Simulation summary

Within r2SCAN+rVV10 shifted to the HSE06 gap, C7H10O5 (P21) is found to have a refractive index (589 nm, 47° from c) of 1.59, an index of refraction along b at a wavelength of 589 nm of 1.62 and a refractive index at 589 nm for light polarized at 19° to a of 1.62. Within r2SCAN shifted to the HSE06 gap, Ca$_{3}$(SO$_{4}$)$_{3}$·2H$_{2}$O (C2, monoclinic) is found to have a refractive index at 589 nm for light polarized at 9° to a of 1.61, an index of refraction along b at a wavelength of 589 nm of 1.61 and a refractive index approximately perpendicular to (001) at a wavelength of 589 nm of 1.64. Within r2SCAN shifted to the HSE06 gap, AgY$_{2}$KS$_{4}$ (Cmcm, orthorhombic) is found to have a refractive index for 589 nm light polarised parallel to the a-axis of 2.49, an index of refraction along b at a wavelength of 589 nm of 2.42 and a n (E ∥ c, λ = 589 nm) of 2.52. AuHgKS$_{2}$ (P2/c, monoclinic) was studied in r2SCAN+rVV10 shifted to the HSE06 gap, where its refractive index for 589 nm light polarised parallel to the a-axis equals 2.52, its index of refraction along b at a wavelength of 589 nm equals 2.53 and its refractive index at 589 nm normal to the ab plane equals 2.64. C24H24Cl2CuN8O10 (P-1) was studied in r2SCAN+rVV10 shifted to the HSE06 gap, where its refractive index at 589 nm for light polarized at 30° to a equals 1.52, its refractive index (589 nm, 37° from c) equals 1.88 and its refractive index at 589 nm in a direction 27° from the b axis equals 2.01. Within r2SCAN+rVV10 shifted to the HSE06 gap, UScS$_{4}$ (C2/m, monoclinic) is found to have a 589 nm index of refraction with vibration direction approximately normal to (100) of 2.43, an index of refraction along b at a wavelength of 589 nm of 2.88 and a refractive index (589 nm, 5° from c) of 3.04. Within r2SCAN+rVV10 shifted to the HSE06 gap, Ca$_{2}$SrBa$_{3}$S$_{6}$ (C2/m, monoclinic) is found to have a refractive index for 589 nm light polarised parallel to the a-axis of 2.21, an index of refraction along b at a wavelength of 589 nm of 2.21 and a refractive index at 589 nm normal to the ab plane of 2.22. CsBiF6 (R-3) was studied in r2SCAN shifted to the HSE06 gap, where its real part of the refractive index at 589 nm with the electric field perpendicular to c equals 1.53 and its n (E ∥ c, λ = 589 nm) equals 1.54.